Simulation summary

Compound	System	Theory	Diagonal element of the isotropic on-site force-constant matrix of Cd [eV/Å²]
cubic GaAs	Cd$_{\mathrm{Ga}}$, charge state -1	HSE06 hybrid DFT	7.6